When CoNiSi4 [P4/mmm] (-1.5% biaxial strain in the (001) plane) is calculated with PBEsol, the min. optical phonon freq. at Γ (imag. as negative) is 195.2 cm-1.

When Ag2ClI [R-3m] is calculated with PET-OMat-S (machine-learned potential), the min. optical phonon freq. at Γ (imag. as negative) is -25.08 cm-1.

We ran PET-OMat-S (machine-learned potential) on Na6GeS [P-6m2, hexagonal] and found that its min. optical phonon freq. at Γ (imag. as negative) is 54.18 cm-1.

When GaAl2B2As5 [Imm2, orthorhombic] is calculated with LDA, the min. optical phonon freq. at Γ (imag. as negative) is 67.60 cm-1.

We ran PBE on alpha-GeTe [R3m] and found that its min. optical phonon freq. at Γ (imag. as negative) is 109.7 cm-1.

We ran r2SCAN on Ga2Al2N3Sb [Pm, monoclinic] and found that its min. optical phonon freq. at Γ (imag. as negative) is 78.73 cm-1.

When GeC [P3m1, trigonal] (-4.5% biaxial strain in (0001), no Poisson relaxation) is calculated with PBEsol, the min. optical phonon freq. at Γ (imag. as negative) is 101.2 cm-1.

When ordered Cd0.5Zn0.5O [R3m, rhombohedral] ((11-20) in-plane biaxial strain of -1%) is calculated with SevenNet-l3i5+D3(BJ) (machine-learned potential), the min. optical phonon freq. at Γ (imag. as negative) is 57.97 cm-1.